When ZnZr2N [Cmcm] is calculated with GGA-PBEsol, the DOS within ~0.4 eV of EF is 0.457 states/eV per atom.
We ran WC on Nb5Pd [P4/mmm] and found that its DOS within ~0.4 eV of EF is 1.062 states/eV per atom.
When Zn4Au4LuYMg2 [P2/m] (1/1 SL) is calculated with DFT-LDA, the DOS within ~0.4 eV of EF is 0.438 states/eV per atom.
When SnHgSr2 [P4/mmm] is calculated with MS-PBEl, the DOS within ~0.4 eV of EF is 0.458 states/eV per atom.
We ran MS-PBEl on Au2SrBaSi2 [P-6m2] (1/1 SL) and found that its DOS within ~0.4 eV of EF is 0.567 states/eV per atom.
When AlCoRuNb [F-43m] is calculated with LDA+SOC, the DOS within ~0.4 eV of EF is 0.783 states/eV per atom, the maximum local spin moment is 0.601 Bohr magnetons and the maximum magnitude of the site-projected orbital moment is 0.016 Bohr magnetons.
We ran GGA-PBEsol on VPt [P4/mmm] and found that its DOS within ~0.4 eV of EF is 0.816 states/eV per atom.
We ran r2SCAN meta-GGA on RhLaBC [P4/nmm] and found that its DOS within ~0.4 eV of EF is 0.607 states/eV per atom.
When Ge2Po2TeS [Pm] (1/1 SL) is calculated with OFR2, the DOS within ~0.4 eV of EF is 0.292 states/eV per atom.
We ran r2SCAN meta-GGA on Cu3Ti2 [P4/nmm] and found that its DOS within ~0.4 eV of EF is 0.427 states/eV per atom, its spin polarization P close to the Fermi level is 5.62 % and its maximum local spin moment is 0.347 Bohr magnetons.
When AuNiHfSi2 [I-4m2] is calculated with r2SCAN-L, the DOS within ~0.4 eV of EF is 0.347 states/eV per atom.
We ran r2SCAN meta-GGA on Mn2CoRhZn4 [P4/mmm] (1 + 1 superlattice) and found that its DOS within ~0.4 eV of EF is 0.419 states/eV per atom, its spin polarization P close to the Fermi level is -34.11 %, its maximum local spin moment is 3.993 Bohr magnetons and its mL (most magnetic element) is 0.003 Bohr magnetons.